According to r²SCAN with the RPA's correction, the neutral point defect V$_\text{Ni}$ in Fe$_3$Ni$_3$Pt$_2$ in Pmmm has a Ni vacancy formation energy with RPA correction of 1.95 eV.